r2SCAN+rVV10 predicts that the band of the O-H stretch of hydrogen-bonded OH bonded to Si (one mode per cell) at the reacting site after the step O-HfCl3* + N2H4 → O-HfCl2(NHNH2)* + HCl (earlier: HfCl4 binds at O-H and loses Cl as HCl) on (101)-oriented alpha-cristobalite SiO2 with 4.9 Q3 Si-OH surface sites per nm² (slab model with a cell area of 1.6 nm²) (remark: such values missed their lab check in r2SCAN+rVV10; the product may have lower forms; rough for a hydrogen-bonded group) has an anharmonicity-corrected wavenumber (Morse model) of 2991 cm^-1.
r2SCAN+rVV10 predicts that the band of the O-H stretch of hydrogen-bonded OH2 bonded to Ga (the highest in wavenumber of 5 such; one mode per cell) on GaN(0001), with OH on three in four of the top Ga atoms and H2O on the rest (1.0 nm² cell) (remark: the slab has an unscreened polarization field; rough for a hydrogen-bonded group) has an anharmonicity-corrected wavenumber (Morse model) of 3038 cm^-1.
r2SCAN+rVV10 predicts that the band of the antisymmetric N-H stretch of weakly hydrogen-bonded NH2 bonded to Si (one mode per cell) at the reacting site after the step N-H* + SiMe3Cl → N-SiMe2Cl* + CH4 on β-Si3N4(0001) with 6.0 NH2 and 6.0 NH per nm² (1.5 nm² cell) (remark: such values missed their lab check in r2SCAN+rVV10; the product may have lower forms; rough for a hydrogen-bonded group) has an anharmonicity-corrected wavenumber (Morse model) of 3424 cm^-1.
r2SCAN+rVV10 predicts that the band of the O-H stretch of hydrogen-bonded OH bonded to two Hf (one mode per cell) at the reacting site after the step O-H* + SiMe3(NMe2) → O-SiMe3* + HNMe2 on hydroxylated m-HfO2(-111) with 2.3 terminal and 2.3 bridging OH groups per nm² (slab model with a cell area of 1.3 nm²) (remark: such values missed their lab check in r2SCAN+rVV10; the product may have lower forms; rough for a hydrogen-bonded group) has an anharmonicity-corrected wavenumber (Morse model) of 2984 cm^-1.
r2SCAN+rVV10 gives the band of the O-H stretch of hydrogen-bonded OH bonded to two Al (the lower in wavenumber of 2 such; one mode per cell) at the reacting site after the step O-H* + Hf(MeCp)2Me(OMe) → O-Hf(MeCp)2(OMe)* + CH4 on hydroxylated α-Al2O3(0001) with a bridging OH density of 15.3 nm⁻² (slab model with a cell area of 1.4 nm²) (remark: such values missed their lab check in r2SCAN+rVV10; the product may have lower forms; rough for a hydrogen-bonded group) an anharmonicity-corrected wavenumber (Morse model) of 3232 cm^-1.
r2SCAN+rVV10 gives the band of the N-H stretch of weakly hydrogen-bonded NH bonded to three Al (one mode per cell) at the reacting site before the step N-H* + Hf(NEtMe)4 → N-Hf(NEtMe)3* + HNEtMe on AlN(10-10) passivated with one NH2 group on every outermost Al and one H atom on every outermost N (slab model with a cell area of 0.9 nm²) (remark: rough for a hydrogen-bonded group) an anharmonicity-corrected wavenumber (Morse model) of 3117 cm^-1.